Computed values

Within SevenNet-l3i5 (machine-learned potential), Ag₄Al(110) surface (space group I4/m, No. 87) (4.5 Å slab) is found to have an E_surf of 1.10 J m-2. WSi₂O₆(001) surface (space group C2/c, No. 15) (4.8 Å slab) was studied in PET-OMat-S (machine-learned potential), where its E_surf equals 1.42 J m-2. Within DFT-LDA, delta-lithium aluminum oxide(110) surface (9.6 Å slab) (remark: doubtful: it includes the strain energy of another functional's geometry) is found to have an E_surf of 2.29 J m-2. YHf₂Zr₃N₆(100) surface (space group C2/m, No. 12) (13.7 Å slab) was studied in SevenNet-l3i5 (machine-learned potential), where its E_surf equals 1.31 J m-2. Within GGA-PBEsol, BaRh₂Si₂(010) surface (space group P2₁/c, No. 14) (13.3 Å slab) is found to have an E_surf of 1.40 J m-2. Co₃Cu₄(112̄0) surface (space group R3m, No. 160) (5.0 Å slab) was studied in MACE-MPA-0 (machine-learned potential), where its E_surf equals 1.89 J m-2. MgScPd₄Sn₂(112̄0) surface (space group R3̄m, No. 166) (9.1 Å slab) was studied in HSE (remark: doubtful: it includes the strain energy of another functional's geometry), where its E_surf equals 1.09 J m-2. BaPd₈P₂(001) surface (space group C2/m, No. 12) (22.5 Å slab) was studied in HISS (remark: doubtful: it includes the strain energy of another functional's geometry), where its E_surf equals 1.03 J m-2.